DFT results

Crystal & Symmetry & Theory & Calculated least direct gap [eV] \\
\hline
Ba$_3$Si$_4$Te & I4/mcm & HSE06 hybrid DFT & 1.28 \\
cubic barium chloride & Fm$\bar{3}$m & HSE06 hybrid DFT & 6.93 \\